LDA predicts that a 2D sheet of GeBi2Te4 (space group R-3m) (layer number N = 1) has an IP of 5.40 eV.

PBEsol predicts that a neutral arsenic monovacancy in B2SbAs (space group P-4m2) (32-atom simulation cell) (remark: doubtful) has a total magnetization of the cell of 0.931 Bohr magnetons.